DFT results

- reaction of the F⁻ anion with Si(OSiH₃)F₂–OSiH₃ (model compound for SiO₂) that cleaves the Si–O linkage in water, no further explicit solvent waters, etchant at 1 M, associative pathway: ωB97M-V/SMD//B3LYP-D4 (remark: this method missed its lab check; rough, as its top isn't a saddle; with so few waters the barrier may be far off) gas-phase electronic contribution to ΔG‡ at 25 °C 183.9 kJ/mol, continuum solvation contribution to the Gibbs energy of activation at 25 °C -51.1 kJ/mol, zero-point energy contribution to the Gibbs free energy of activation at 25 °C -5.2 kJ/mol, thermal enthalpy term in the activation free energy at 25 °C 3.8 kJ/mol, entropy term (-TΔS) of the free energy barrier at 25 °C -9.9 kJ/mol
- a single V adatom on θ-TaN(0001), with a full layer of NH in the places of the next N: rev-vdW-DF2 (remark: the same calculation in r2SCAN+rVV10 missed its lab check on metal adatoms; an idealized termination) energy change on adsorbing an isolated atom on the surface (negative if bound) -4.461 eV
- 4H-SiC (space group P63mc), Cr on Si's site, 4H polytype, hexagonal (h) Si site, neutral, 2 unpaired electrons: HSE06 (partly with r2SCAN force constants) + T-matrix (remark: not checked against measurements; leaves out scattering by the defect's spin or reorientation; from a small supercell, whose images affect the defect strongly) lowest resonant phonon-scattering frequency, sharp or broad, from the scattering phase shifts 7.1 THz
- monoclinic HfO2 (space group P21/c), N on O's site next to Sn on Hf's site, charge +2, spin 1/2, on the O site with 3 Hf at a mean 2.08 Å, about C1 symmetry, nucleus: Hf with 7 O at 2.03 to 2.25 Å, 3.08 Å from the atom with the most spin: hybrid DFT (HSE06) Voronoi spin population of the atom 0.010 electrons, site-projected net spin of s character (PAW sphere) 0.001 electrons, integrated p spin density inside the atomic PAW sphere 0.001 electrons, d contribution to the site's PAW-sphere spin magnetisation 0.007 electrons
- the reaction H2O* → OH* + H* on Si-terminated tetragonal WSi2(112) precovered with 14.5 O per nm², 1.24 nm² cell: RPBE//rev-vdW-DF2 (remark: the surface itself rearranges; the layer rearranges into a higher form than its reference, and a lower one may exist; the layer has a lower arrangement that the search missed; may include a further rebuilding of the surface; only an estimate, as no saddle converged) energy barrier for the surface reaction from the adsorbed initial state 1.37 eV
- aqueous-phase [Ga(CH₂N₅)(CH₃N₅)(OH)₂(H₂O)], trigonal bipyramidal, singlet, ligand bound by 2 ring N, protonated at ring N; ligand, in any protonation state: 5-aminotetrazolate: ωB97M-V/SMD//B3LYP-D4 with no outer waters Ga IAO atomic charge 1.26 e, q_IAO(CH₃N₅ ligand) 0.26 e, q_IAO(CH₂N₅ ligand) -0.59 e, mean IAO charge of the hydroxo ligands -0.53 e, IAO fragment charge of coordinated H2O 0.13 e, IAO charge on the most positive H 0.428 e
- nitrogen vacancy near the SiO₂/GaN(11̄00) interface, in GaN, 3.3 Å from interface 1, bonded to 4 Ga atoms: hybrid DFT (HSE06) (remark: one site in one model) M_tot (spin) for charge state +3 0.00 Bohr magnetons, shortest Ga···Ga separation across the vacancy, charge state +3 3.79 Å
- α-cristobalite SiO2(101) with 4.9 single silanols per nm², band of the O-H stretch of hydrogen-bonded OH bonded to Si (one mode per cell) at the reacting site before the step O-MoCl4* + H2O → O-MoCl3(OH)* + HCl (earlier: MoCl5 binds at O-H and loses Cl as HCl), 1.6 nm² cell: rev-vdW-DF2 average bond length for the stretching mode 0.981 Å
- the reaction SiH3N(CH3)2* → N(CH3)2* + SiH3* on Co/Si-terminated CoSi(100) precovered with 20.5 Co per nm², 1.17 nm² cell: rev-vdW-DF2 (remark: this method missed its lab check on clean surfaces' barriers; only an estimate, as no saddle converged; a reactant or product has no intact minimum) TS energy vs. gas-phase reactant -1.83 eV, transition-state energy relative to that on the clean surface, both referenced to the gas phase -0.79 eV
- single interstitial Zn atom in a-GeO₂, charge state q = +2, electron chemical potential at midgap, average over the cells' most stable sites: r2SCAN+rVV10 on r2SCAN geometries (remark: not checked against measurements; a learned potential made the glass) insertion energy relative to bulk Zn -0.87 eV, solution energy (atomic Zn reference) -2.56 eV
- amorphous Ga-Zn oxide (Ga:Zn = 1:1), O atom (bonded to 1 Ga and 2 Zn at 1.80 to 1.96 Å), defect-free, quenched sample 4: DFT (r2SCAN) (remark: such values missed their lab check; a learned potential made the glass) C_Q(¹⁷O) 5.46 MHz, quadrupolar asymmetry 0.08
- LaAlO₃ with an amorphous structure, one He atom: r2SCAN on r2SCAN+rVV10 geometries (remark: not checked against measurements; a learned potential made the glass; in some cells the top is approximate, as no saddle converged, or a lower site may be missing) diffusion energy barrier ΔE_diff (top of the easiest pathway through the glass, with the lowest-energy site as zero), median value for 5 cells 0.99 eV